Q: What does r2SCAN+rVV10 give for a vacuum-separated ZrO2 (110) slab containing 5 cation planes and constructed from the tetragonal structure (space group P42/nmc) (indices based on a 3.6 × 3.6 × 5.2 Å unit cell, bare surfaces, symmetry preserved) (remark: not checked against measurements; keeps its phase only while its symmetry is held)?
A: The avg. bond length (cation layer no. 1 from the surface, top/bottom avg.) is 2.090 Å, the avg. bond length (cation layer no. 2 from the surface, top/bottom avg.) is 2.155 Å and the avg. bond length (cation layer no. 3 from the surface, top/bottom avg.) is 2.144 Å.

Task: estimate the r2SCAN+rVV10 result for a freestanding (001)-oriented Hf0.5Zr0.5O2 thin film 5 cation layers thick, cut from the ferroelectric orthorhombic Pca2_1 phase (adsorbate-free, polar axis c, Hf and Zr ordered in alternate layers, +/− faces defined by the as-cleaved polarization) (remark: not checked against measurements; the film left that phase as it relaxed, and what it became depends on the search).
Answer: average bond length d_avg in cation layer 1 counted from the face on the positive side of the polarization 2.055 Å, average bond length d_avg in cation layer 2 counted from the face on the positive side of the polarization 2.113 Å, average bond length d_avg in cation layer 3 counted from the face on the positive side of the polarization 2.119 Å, average bond length d_avg in cation layer 4 counted from the face on the positive side of the polarization 2.095 Å and average bond length d_avg in cation layer 5 counted from the face on the positive side of the polarization 2.043 Å